First-principles data

Formula; Symmetry; Case; Theory; Remark; Enthalpy of formation [eV atom⁻¹]
InGaP2; P3m1; -; PET-MAD-S 1.6 (machine-learned potential); -; -0.40
TaNbN2; C2/m; -; rSCAN; doubtful: it includes the strain energy of another functional's geometry; -1.15
CdTi; Pm3̄m, #221; -; SCAN; doubtful: it includes the strain energy of another functional's geometry; -0.02
Ti3CN2; C2/c; -; PBEsol; -; -1.65
In₂N₇Sc₅; C2/m, #12; -; PBE; doubtful: it includes the strain energy of another functional's geometry; -1.25
GeSnTe₂; Cm, #8; -; PBE; -; -0.18
BiLa₄Sb; Cmcm, #63; -; PBE; -; -0.83
TaTiN2; Imm2; -; r2SCAN; -; -1.47
S₄SeZn₅; I4̄m2, #119; -; PET-MAD-S 1.6 (machine-learned potential); -; -0.99
Cl₄IK₅; R3̄m, #166; -; PBEsol; -; -1.90
HfSSe₃W; P3m1, #156; -; PET-OMAD-S (machine-learned potential); doubtful: it includes the strain energy of another functional's geometry; -0.91
S₄WZr; -; 2D form; LDA; doubtful: it includes the strain energy of another functional's geometry; -1.16